| formula | symmetry | system | theory | remark | formation energy E_f [eV] |
|---|---|---|---|---|---|
| Sc2C3N6 | C2/m | neutral scandium vacancy, pure-element reservoirs, 33-atom supercell | r2SCAN | - | 10.6 |
| Tl5Te2Br | I4/mcm | neutral Te-on-Br antisite, 32-atom cell, from the pure elements | vdW-DF-cx | doubtful: it includes the strain energy of another functional's geometry | 1.8 |
| V3AlC2 | P6_3/mmc | neutral aluminum-on-vanadium antisite (3-fold site), pure-element reservoirs, 48-atom supercell | MACE-MPA-0 (machine-learned potential) | - | 2.0 |
| Y3IrPd2Al3 | P31m | neutral aluminum-on-yttrium antisite, pure-element reservoirs, 27-atom supercell | SCAN+rVV10 | doubtful: it includes the strain energy of another functional's geometry | 1.1 |
| gersdorffite (NiAsS) | P2_13 | neutral sulfur-on-arsenic antisite, pure-element reservoirs, 24-atom supercell | r2SCAN+rVV10 | - | 0.2 |
| IrRh2Al3 | P4/mmm | neutral iridium-on-aluminum antisite (next to 8 Rh), pure-element reservoirs, 24-atom supercell | MS-B86bl | doubtful: it includes the strain energy of another functional's geometry | 4.0 |
| K2Na2SSe | P4mm | neutral hydrogen at an interstitial site, pure-element reservoirs, 24-atom supercell | N12 | doubtful: it includes the strain energy of another functional's geometry | 2.0 |
| HfSTe | P2_1/m | neutral native sulfur interstitial, pure-element reservoirs, 24-atom supercell | r2SCAN+D3(BJ) | - | 0.9 |